According to scalar-relativistic PBE0, a pair of neutral Li and Br atoms in vacuum (lowest state found, referenced to the free atoms) (remark: not checked against measurements) has an interaction energy at a separation of 0.1 Å of 7369.5 eV, an interaction energy at a separation of 0.125 Å of 5119.4 eV, an interaction energy at a separation of 0.15 Å of 3708.9 eV, an interaction energy at a separation of 0.2 Å of 2117.9 eV, an interaction energy at a separation of 0.25 Å of 1324.4 eV and an interaction energy at a separation of 0.3 Å of 893.3 eV.

At the r2SCAN+rVV10 level, the reaction N-H* + SiMe3(NMe2) → N-SiMe3* + HNMe2 (first ligand exchange) on NH2/H-terminated Si(100)-(2×1), one of each per dimer, with all NH2 groups on the same side of the dimer row (surface supercell of 1.18 nm²) (remark: this method missed its lab check on barriers) shows a forward reaction barrier from the adsorbed state of 1.22 eV, an E_TS relative to separated reactants of 0.71 eV, a reverse barrier from the adsorbed products of 1.46 eV and a maximum uphill energy along the full pathway through desorption, from any state to any later one of 1.22 eV.

At the rev-vdW-DF2//r2SCAN+rVV10 level, the reaction O-H* + MoO2Cl2 → O-MoO2Cl* + HCl at a full inhibitor layer of ethanol (bound by EtOH + OH* → C2H5O* + H2O; 3.4 per nm²), less one molecule per cell, on a-WO3 with 4.1 OH/nm² (W native oxide model) (supercell area of 1.46 nm²) (remark: not checked against measurements; one patch of a glass that a learned potential made) shows a reaction energy from the separated reactants to the adsorbed products of -0.27 eV and a reaction energy between isolated reactants and isolated products of 0.12 eV.

At the TASK on r2SCAN+rVV10 geometries level, 2H-phase WSe2 (P63/mmc) with 4.17% Ta-for-W substitution (dopant concentration 6.7×10²⁰ cm⁻³) (bulk layered material, ordered neutral dopants, lattice constants fixed at pristine r2SCAN+rVV10 values, SOC neglected) (remark: not checked against measurements) shows a doping-induced valence band edge shift (aligned at the host cores) of 0.080 eV, a spectral weight P_Km(k) of the valence band edge state of 96 %, a percentage contribution of tantalum to the valence band maximum (VBM) of 3.7 %, a change in CBM energy due to doping, with the host atom cores as reference of 0.033 eV, a CBM spectral weight of 97 % and a tantalum character of the conduction band edge of 0.4 %.

According to r2SCAN+rVV10, wurtzite AlN alloyed with Mg and Ta at 33.3% and 16.7% of the cation sites, respectively (zero stress, single Al24Mg16Ta8N48 SQS, monodomain state) (remark: not checked against measurements; functionals disagree widely) has a piezoelectric coefficient e33 of 3.06 C/m².

According to r2SCAN+rVV10//rev-vdW-DF2, the reaction Si2H6* → SiH3SiH2* + H* on Si-terminated NbSi2(10-12) (remark: not checked against measurements) has a reaction energy relative to isolated adsorbed species, without coadsorbate interactions of -1.20 eV.

According to B3LYP-D4/C-PCM, the splitting of the Ge-H bond of the SiGe model compound Ge(SiH3)3-H by the F⁻ anion in water (reactants plus 3 explicit H2O, etchant conc. 1 M, direct non-adduct route) (remark: this method missed its lab check; a lower path may exist; ωB97M-V's barriers for Ge and SiGe are far above those from measured etch rates) has a Gibbs free energy increase at 25 °C between the two points that define the ωB97M-V barrier of 188.5 kJ mol⁻¹.

At the r²SCAN level, an O atom (bonded to 2 In and 2 Zn; to 2 In and 1 Zn without the defect; 3.52 Å from the defect) at an O vacancy (charge +2; the missing O was bonded to 3 In and 1 Zn; nearest metals In at 2.4 Å, In at 2.6 Å, Zn at 2.8 Å, In at 3.2 Å and Zn at 3.3 Å) in low-density a-InGaZnO4 (ρ = 5.24 g/cm³) (remark: not checked against measurements; a learned potential made the glass; includes a lasting rearrangement of the glass; without the cell's charged background, about 0.2 eV higher per unit of positive charge; with the core hole its sign may differ) shows an initial-state oxygen 1s core-electron binding energy minus its mean value in the film without defects of -0.40 eV and an O 1s binding energy shift in the initial-state approximation, relative to the same atom without the defect of -0.17 eV.

According to r2SCAN+rVV10 on rescaled r2SCAN geometries, cobalt monosilicide (CoSi) (P213, #198) has a formation energy from the elements of -0.53 eV atom⁻¹. When it is measured, the formation enthalpy is -24 kcal/mol (FeSi type).

At the r2SCAN+rVV10 level, tetrakis(dimethylamido)hafnium adsorbed on a full inhibitor layer of acetylacetone (enol) (bound by Hacac + OH* → C5H7O2* + H2O; 3.3 per nm²) on amorphous HfO2 with 6.7×10¹⁴ OH/cm² (supercell area of 1.19 nm²) (remark: not checked against measurements; one patch of a glass that a learned potential made) shows a molecular adsorption energy (negative if bound) of -0.74 eV.

At the HSE06-D3(BJ)//r2SCAN+rVV10 level, the reaction Al* + 3 F* + Al(CH3)3(g) → Al vacancy + AlF2(CH3)(g) + AlF(CH3)2(g) at a top Al atom (originally bonded to 5 F) on α-AlF3(11-20) (cell area 1.39 nm²) (remark: r2SCAN+rVV10 missed its lab check on which materials etch) shows an energy change of the overall reaction per etched atom of 3.50 eV.

At the ωB97M-V//ωB97X-D3(BJ) level, gaseous InMe2(CH2tBu) (name: dimethyl(neopentyl)indium) (remark: not checked against measurements) shows a first vertical ionization energy of 8.57 eV, an adiabatic IE of 7.57 eV, an adiabatic EA of 0.28 eV and a first VDE of the corresponding monoanion of 1.02 eV.